MgZrZn in P4/nmm, No. 129 by DFT (r2SCAN) → unit-cell parameter a 3.121 Å, cell parameter along the c axis 12.01 Å, crystal density 5.133 g/cc, average nearest-neighbor distance 2.855 Å, shortest center-to-vertex distance in the Zr coordination polyhedron 2.948 Å, longest Zr bond length in the first coordination shell 3.222 Å
CdCl3 in C2 by DFT-PBEsol → volume 32.2 Å^3/atom
Ga3AlPN3 in Pm by SevenNet-0 (machine-learned potential) → lowest zone-centre optic mode frequency (negative when imaginary) 91.65 1/cm
ilmenite nickel titanium oxide in R-3, No. 148, -1.5% uniaxial strain along [0001], other dimensions held by SCAN+rVV10 (remark: not the ground state) → largest on-site spin moment 1.659 μB [observed: unstrained NiTiO3 (ilmenite, R-3): ordered moment = 2.25 μB (for Ni)]
TaVCo6 in Cmmm by BEEF-vdW (remark: doubtful) → volume 11.8 Å^3/atom
B19 TiPd, +3.38% shear strain between [001] and [100] by OFR2 → density of states N(E) averaged over approximately EF ± 0.2 eV 1.090 states/eV per atom, ⟨vF⟩ 3.109 10⁵ m/s, E(ε) − E(0) 1.823 meV per atom, shearing stress (τ) 1.258 GPa
BaNiGe in P4/nmm by DFT-PBEsol → incompressibility 22 GPa
SrCuCl₄ in I4/mcm, No. 140 by hybrid DFT (HSE06) (remark: not the ground state) → effective mass of electrons 1.10 m0
Sn₃Ge₄S₃Se₄ in R3m, No. 160 by DFT-PBEsol → volume 22.5 Å^3/atom
Ba3SrAg4Se6 in Cm, -0.5% biaxial strain in the (100) plane by hybrid DFT (HSE06) → volume 27.9 Å^3/atom
stannite Cu2CdSiTe4 in I-42m by DFT-PBEsol → ΔEf -0.13 eV atom⁻¹
NiPbF₆ in R-3, No. 148 by DFT (LDA) → largest on-site spin moment 1.612 μB
MnCoNi4 in Pmm2, at 5 GPa by DFT (r2SCAN) → longest Mn bond length in the first coordination shell 2.541 Å, volume change -2.504 %
Mo₂Si₃C₅ in R3m, No. 160 by hybrid DFT (HSE06) → density of states N(E) averaged over approximately EF ± 0.2 eV 0.219 states/eV per atom
TiMoNbIr in F-43m, No. 216 by PBEsol+SOC → calculated energy band gap 0.00 eV
InAl₂P₂N in P3m1, No. 156 by hybrid DFT (HSE06) → effective mass of electrons 0.15 m0
Zr₂VCN in C2, No. 5 by DFT (r2SCAN) → unit-cell parameter a 9.479 Å, b 5.527 Å, cell parameter along the c axis 6.084 Å, crystal density 6.516 g/cc, average nearest-neighbor distance 2.118 Å, β (conventional cell) 123.9 deg
In₄Al₃P₆Bi in Cm, No. 8 by TASK → calculated direct band gap 1.642 eV
CdHfN₂ in I-42d, No. 122, on the lattice of ZnHfN2 by DFT-PBEsol (remark: without LO-TO splitting) → ω_max(Γ) 844 1/cm
NiAs-type scandium monotelluride in P6₃/mmc, No. 194 by RPA@r²SCAN → ΔEf -1.28 eV atom⁻¹
Ti₆Ru₂CoNiCu₂ in I4mm, No. 107 by DFT-PBEsol (remark: doubtful: the cell and its end members may not have kept one structure) → mixing energy relative to Ti₃RuCoCu and Ti₃RuNiCu in the P4mm structure -0.678 meV per atom
ordered K₀.₅Li₂.₅H₂At in C222, No. 21 by optB88-vdW (remark: doubtful) → reciprocal of the direction-averaged inverse hole effective mass 1.089 m0
ordered Mg₀.₆Zn₀.₄Se in I-4m2, No. 119, +2% uniaxial strain along [110] by LDA+U → calculated direct band gap 2.095 eV
Hf₂PtNi in Amm2, No. 38 by SevenNet-0 (machine-learned potential) → lowest zone-centre optic mode frequency (negative when imaginary) 66.47 1/cm